At the PBE0-D3(BJ) level, the gas-phase reaction SiF3(dmae) → SiF3 + dmae (dmae: 2-dimethylaminoethoxo) (remark: not checked against measurements) shows a bond dissociation enthalpy at 298 K of 507.1 kJ/mol and a ΔS(298 K, 1 bar) for the reaction of 217 J/(mol K). According to r2SCAN-D4/SMD//B3LYP-D4 with no outer waters and a literature proton hydration energy, the reaction [AsO2(OH)2]⁻(aq) ⇌ [AsO3(OH)]²⁻(aq) + H⁺(aq) (remark: the same calculation in ωB97M-V/SMD missed its lab check; the method's mean absolute error on like measurements is 4.0 log units) has an ionisation constant pKa at 25 °C of 13.7. At the transition-state theory on optB88-vdW//r2SCAN+rVV10 level, the reaction MoCl5 → MoCl4* + Cl* at a full inhibitor layer of butanethiol (bound by BuSH + OH* → C4H9S* + H2O; 4.1 per nm²), less one molecule per cell, on amorphous MoO3 with 4.1 × 10¹⁴ OH/cm² (model of Mo native oxide) (1.46 nm² cell, gas at 10 Pa) (remark: not checked against measurements; a product has no bond to the surface, and might desorb; a structure isn't fully relaxed; a surface atom is drawn up, over an unknown barrier; from a constrained structure, not a true saddle; may be too low, as electrons probably enter the slab's coarsely sampled conduction band; one patch of a glass that a learned potential made; the product can fall back, so it assumes a further step that takes 1 s; with estimated vibrations) shows a log10(net TOF / s⁻¹) at 250 °C, without competing reactions of 2.0, a log10(net TOF / s⁻¹) at 400 °C, without competing reactions of -0.8 and a log10(net TOF / s⁻¹) at 550 °C, without competing reactions of -3.2. At the transition-state theory on HSE06-D3(BJ)//r2SCAN+rVV10 level, bis(2,4-dimethylpentadienyl)ruthenium adsorbed on amorphous Ta2O5 with 4.7×10¹⁴ OH/cm² (1.27 nm² cell, gas at 10 Pa) (remark: not checked against measurements; one patch of a glass that a learned potential made; the slab has a lower form) shows a base-10 logarithm of the equilibrium fractional coverage of the intact adsorbate at 250 °C, without reactions of -0.4. At the transition-state theory on rev-vdW-DF2//r2SCAN+rVV10 (no better than guessing on published processes) level, the initial uptake of MoO2Br2 with no inhibitor on clean Pt(111) vs. amorphous SiO2 with 4.1 OH/nm² (precursor at 10 Pa) (remark: this method missed its lab check on sticking probabilities; first steps on ideal surfaces, not a film's selectivity; one patch of a glass that a learned potential made; the limits are for a further step that takes 1 s or no time; the slab has a lower form; this approach missed its lab check on selectivity) shows a lower limit of log10 r_uptake(Pt(111)) − log10 r_uptake(SiO2) at 250 °C of 3.3, a lower limit of log10 r_uptake(Pt(111)) − log10 r_uptake(SiO2) at 400 °C of 0.7, a lower limit of log10 r_uptake(Pt(111)) − log10 r_uptake(SiO2) at 550 °C of -1.6, an upper limit of log10 of the uptake rate on Pt(111) over that on SiO2 at 250 °C of 6.5, an upper limit of log10 of the uptake rate on Pt(111) over that on SiO2 at 400 °C of 6.0 and an upper limit of log10 of the uptake rate on Pt(111) over that on SiO2 at 550 °C of 5.3. At the r2SCAN level, an O atom (bonded to 2 Ga and 1 Zn; 3.79 Å from the defect) at interstitial H (charge -1; as H on metal; nearest metals Zn at 1.7 Å, In at 1.8 Å, Ga at 3.0 Å, Zn at 3.0 Å and Ga at 3.5 Å) in a-InGaZnO4 (cooling rate 270 K/ps) (remark: such values missed their lab check; a learned potential made the glass; usually not the lowest form at this charge) shows a nuclear quadrupole coupling constant C_Q of ¹⁷O of -2.59 MHz and a quadrupolar asymmetry of 0.86. According to r2SCAN+rVV10//rev-vdW-DF2, atomic I adsorbed on Si-terminated hexagonal MoSi2(10-11) (remark: the same calculation in rev-vdW-DF2 missed its lab check on binding energies; the surface itself rearranges) has a harmonic-oscillator adsorption free energy at 10 Pa, 200 °C of -1.79 eV, a harmonic-oscillator adsorption free energy at 10 Pa, 300 °C of -1.58 eV and a harmonic-oscillator adsorption free energy at 10 Pa, 400 °C of -1.37 eV. At the scalar-relativistic ωB97M-V level, the Cs–Hf pair (neutral atoms, isolated) (lowest electronic state found, classical scattering by the repulsive part of the potential, by centre-of-mass energy) (remark: not checked against measurements) shows a σ_MT(E = 100 eV) of 6.02 Å², a σ_MT(E = 300 eV) of 3.78 Å², a σ_MT(E = 1000 eV) of 2.12 Å² and a σ_MT(E = 3000 eV) of 1.19 Å². At the r2SCAN+rVV10 level, the reaction WF6 → WF6* (between the inhibitors) at a full inhibitor layer of acetylacetone (enol) (bound by Hacac → C5H7O2* + ½ H2; 3.4 per nm²), less one molecule per cell, on clean (100)-oriented TiN surface (1.78 nm² cell) (remark: not checked against measurements) shows a ΔE_r for forming the adsorbed products from the non-interacting reactants of -2.73 eV. At the r2SCAN level, Ti on Al's site at the top of the slip by 1/6[11-2] on (111) in cubic aluminum (Al) (No. 225) (remark: not checked against measurements) shows a segregation energy at the site closest to the fault plane (negative = bound) of -0.043 eV and a change in fault energy per 1% of sites, estimated for a dilute random solid solution of -1.7 mJ/m². According to ωB97M-V//ωB97X-D3(BJ), gaseous AsMe2(NHMe) (name: dimethyl(methylamino)arsine) has a N 2p AO contribution to the ionized MO (vertical ionization) of 60 %, an As 4p AO contribution to the ionized MO (vertical ionization) of 14 %, a C 2p AO contribution to the ionized MO (vertical ionization) of 10 %, a H 1s AO contribution to the ionized MO (vertical ionization) of 10 % and an RMS radius of the orbital vacated by vertical ionization of 1.8 Å. According to r2SCAN with spin–orbit coupling, orthorhombic TiRuSi (No. 62) (r2SCAN structure, axes b < a < c) has a ⟨v_F⟩ of 2.30 ×10⁵ m/s. According to r2SCAN, hexagonal gallium nitride (GaN) (No. 186) (wurtzite structure, in biaxial tension in (0001), equal strains in the plane, free along its normal) has a lowest normal-mode frequency of a small supercell at biaxial strain ε = 14% (centre-of-mass translations omitted, negative for an unstable mode) of 3.25 THz. According to scalar-relativistic r2SCAN, the Sc–Fe pair (neutral atoms, isolated) (lowest electronic state found, relative to the separate atoms) (remark: not checked against measurements) has an interatomic potential at 1.8 Å of -2.214 eV. At the r2SCAN on r2SCAN+rVV10 geometries level, a C atom (bonded to H and 2 O) of intact adsorbed HCOOH on bare, unpassivated (101) surface of the anatase polymorph of TiO2 (coverage 0.86 per nm²) (remark: less sure, as electrons probably drifted into a level that the hole pulls down) shows an atoms-in-molecules (AIM) charge on C with the core vacancy present and its charge counted of 0.58 e and a Bader electron gain ΔN of the adsorbate in response to core ionization (overestimates the transferred charge) of 0.27. At the scalar-relativistic r2SCAN level, an isolated pair of neutral Fe and Ga atoms (lowest electronic state found, classical scattering by the repulsive part of the potential, Fe striking Ga at rest, by laboratory energy) (remark: not checked against measurements) shows a −(1/N)(dE/dx)_n at E = 180 eV of 314 eV Å², a −(1/N)(dE/dx)_n at E = 540 eV of 583 eV Å², a −(1/N)(dE/dx)_n at E = 1801 eV of 1010 eV Å² and a −(1/N)(dE/dx)_n at E = 5403 eV of 1560 eV Å². At the transition-state theory with Eckart tunneling on PW6B95-D3(BJ)//ωB97X-D3(BJ) level, the ligand-exchange pathway from MoI4 + SiH2Cl2 to MoClI3 + SiH2ClI in the gas phase (remark: not checked against measurements) shows a log10 rate constant (cm3 molecule-1 s-1, 100 °C, high-P limit) of -25.4, a log10 rate constant (cm3 molecule-1 s-1, 200 °C, high-P limit) of -23.1, a log10 rate constant (cm3 molecule-1 s-1, 300 °C, high-P limit) of -21.6 and a log10 rate constant (cm3 molecule-1 s-1, 400 °C, high-P limit) of -20.5. According to r2SCAN+rVV10, the reaction HfCl4 → HfCl3* + Cl* at a full inhibitor layer of hexafluoroacetylacetone (enol) (bound by Hhfac → C5HO2F6* + ½ H2; 2.5 per nm²) on clean ruthenium (0001) surface (1.57 nm² cell) (remark: not checked against measurements; the inhibitors move aside, over an unknown barrier) has a ΔE_r for forming the adsorbed products from the non-interacting reactants of -0.76 eV. At the r2SCAN+rVV10 level, a freestanding (101)-oriented tetragonal Hf0.5Zr0.5O2 (P42/nmc) thin film with a thickness of 6 cation layers (indexed on a 3.6 × 3.6 × 5.2 Å cell, Hf and Zr in alternate planes, bare, doped with 1 Sr for Hf and 1 O vacancy per 45 Å² cell, dopants in the middle layers) (remark: not checked against measurements; the doped film is only metastable; the k-mesh can miss a band edge) shows an ionization energy (IE) on the side with the higher vacuum energy of 7.15 eV, an IE (lower-E_vac face) of 6.99 eV, a χ (face with higher E_vac) of 3.07 eV, a depth of the conduction band minimum below the lower of the two surface vacuum levels of 2.91 eV and a calculated bandgap energy (counting any surface states) of 4.08 eV. At the optB88-vdW//rev-vdW-DF2 level, an adlayer of atomic Ir on Ir(111) (1.03 nm² cell) (remark: not checked against measurements; lies above a mixture of thinner and denser layers in rev-vdW-DF2) shows an adsorbate formation energy averaged over the layer, 3.9 nm⁻², taking Ir(s) as the zero of energy for Ir of 1.03 eV, an adsorbate formation energy averaged over the layer, 5.8 nm⁻², taking Ir(s) as the zero of energy for Ir of 0.86 eV, an adsorbate formation energy averaged over the layer, 7.8 nm⁻², taking Ir(s) as the zero of energy for Ir of 0.63 eV, an adsorbate formation energy averaged over the layer, 9.7 nm⁻², taking Ir(s) as the zero of energy for Ir of 0.49 eV, an adsorbate formation energy averaged over the layer, 11.6 nm⁻², taking Ir(s) as the zero of energy for Ir of 0.32 eV and an adsorbate formation energy averaged over the layer, 13.6 nm⁻², taking Ir(s) as the zero of energy for Ir of 0.17 eV. At the PBEsol level, polar orthorhombic (Pca21) Hf0.5Zr0.5O2 with Mg on 3.12% of the cation sites and compensating vacancies on 1.56% of the O sites ((001) film at 0% biaxial strain, one quasi-random Zr16Hf15MgO63 cell, single domain, axis 1 the long one and 3 along the polarization as counted from fluorite) (remark: not checked against measurements) shows a piezoelectric coefficient e33 of -1.27 C/m², a piezoelectric coefficient e31 of -1.35 C/m², a piezoelectric coefficient e32 of -1.51 C/m², a piezoelectric coefficient e15 of -0.22 C/m² and a piezoelectric coefficient e24 of 0.71 C/m². At the ωB97M-V/SMD//B3LYP-D4 level, the third transition state in the aqueous cleavage of the Si-Si bond of SiH2(OH)-SiH2OH (a cluster model of silicon) by HF (3 further explicit waters, etchant at 1 mol/L, associative path; at this point: 4 H transfers) shows an intrinsic atomic orbital partial charge on the central silicon atom of 1.41 e and a q_IAO(leaving Si) of 0.40 e. At the ωB97M-V//ωB97X-D3(BJ) level, the gas-phase dissociation WF6(PMe3) → WF5(PMe3) + F (remark: not checked against measurements) shows a BDE(0 K) of 3.89 eV. According to PBE0-D3(BJ)//ωB97X-D3(BJ), electron-impact dissociative attachment of GeBr3I gas forming GeBr3 and I⁻ (remark: not checked against measurements) has a thermochemical reaction threshold ΔE(0 K) of -0.57 eV. According to r2SCAN+rVV10, AlMe2Cl adsorbed on fluorinated bixbyite In2O3(111), with 3.4 bridging F per nm² (coverage 0.56 per nm², reacted: split into AlC2H6 (on F and O) and Cl (on In), 1 Al-Cl bond opened) (remark: not checked against measurements; counts from the monomer, though the vapour can be largely dimers; other products may be lower) has an adsorption energy of the reacted state relative to the gas-phase molecule (negative if exothermic) of -2.64 eV. At the LAK on r2SCAN geometries level, an O atom (bonded to 3 In; 3.13 Å from the defect) at interstitial H (charge -1; as a hydroxyl; nearest metals In at 2.4 Å, In at 2.6 Å, In at 2.6 Å, Ga at 2.7 Å and In at 3.0 Å) in amorphous In-Ga-Zn oxide (In:Ga:Zn = 5:1:3) (remark: such values missed their lab check; a learned potential made the glass; the structure isn't a minimum in HSE06; it may ionize in a larger cell; metals trap two of the electrons, and in HSE06 such forms are almost never as stable as charge +1) shows a nuclear quadrupole coupling constant C_Q of ¹⁷O of 4.11 MHz. At the PBEsol ΔSCF on HSE06 geometries level, an O atom (bonded to 3 Hf at 2.05 to 2.29 Å; 2.8 Å from the defect's centre; 1.7 Å into the amorphous HfO2 from the interface) at Ti on Hf's site (charge -3; spin moment 1 μB; at the interface) in a stack of HfO2 on SiO2 (both amorphous) (remark: atoms' shifts narrowly missed their lab check; one small model of the interface; includes a wider rearrangement of the stack; atoms move off their sites) shows an initial-state part of ΔE_B(O 1s) w.r.t. the mean E_B of interior sites in amorphous HfO2 with the defect absent of -0.78 eV and an O 1s final-state shift, referenced to the mean peak position in the interior of the pristine amorphous HfO2 of -0.18 eV. At the ωB97M-V/SMD//B3LYP-D4 level, the first transition state in the aqueous cleavage of the Si-C bond of Si(OH)3-CH2NH2 (a cluster model of a low-k film, as made or after a plasma) by HF (3 further explicit waters, etchant at 1 mol/L, associative path; at this point: Si-F forms) shows a Wiberg bond order between the central Si and the leaving C of 0.72, an intrinsic atomic orbital partial charge on the central silicon atom of 1.83 e, a q_IAO(leaving C) of -0.59 e and a Wiberg bond order (WBO) of the forming silicon–fluorine bond of 0.20. At the HSE06 band edges on the r2SCAN+rVV10 line-up level, a short-circuited ZrN(111)/ZrO2(001)/ZrN(111) capacitor with a polar Pca2_1 film and Zr-terminated electrodes (8 cation planes thick, rock-salt ZrN strained to fit the film, abrupt single-domain model, polarization counted from cubic fluorite) (remark: this method missed its lab check; the electrode is strained by up to 6.2%; a band edge is near the Fermi level in r2SCAN+rVV10, so carriers may spill into the film) shows an electron injection barrier at the electrode from which the polarization points away of 1.09 eV, an electron Schottky barrier height with polarization pointing toward the interface of 0.70 eV, a p-type Schottky barrier with polarisation pointing away from the interface of 4.46 eV and a p-type Schottky barrier with polarisation pointing towards the interface of 4.85 eV. According to r2SCAN, an O atom (bonded to 4 Zn; 2.47 Å from the defect) at interstitial H (charge -1; as H on metal; nearest metals In at 1.8 Å, Zn at 2.3 Å, Zn at 2.7 Å, Zn at 2.9 Å and Zn at 3.0 Å) in In-Zn-O in the amorphous phase (In:Zn at. ratio 1:1) (remark: such values missed their lab check; a learned potential made the glass; usually not the lowest form at this charge; includes a lasting rearrangement of the glass) has a nuclear quadrupole coupling constant C_Q of ¹⁷O of -3.08 MHz and a quadrupolar asymmetry of 0.55. According to r2SCAN+rVV10, single-layer MoS2 with 1.4 adsorbed F atoms per nm² (1.40 nm² cell) (remark: from a provisional projection) has an avg. ICOHP (S–Mo back bonds, intact), before modification, surface S binding 2 added F of -3.46 eV and a final-state average ICOHP of the unbroken back bonds to Mo of surface S atoms having 2 added F neighbours of -3.31 eV. At the HSE06 ΔSCF on r2SCAN geometries level, an O atom (neighbours Ga at 1.88 Å (which has 4 O), Zn at 1.92 Å (4 O), Zn at 1.95 Å (4 O)) in amorphous multicomponent oxide with In, Ga and Zn cations in a mole ratio of 1:2:1 (defect-free, quenched sample 4) (remark: not checked against measurements; a learned potential made the glass) shows a ΔBE(O 1s) relative to the O mean in the defect-free film of -0.29 eV.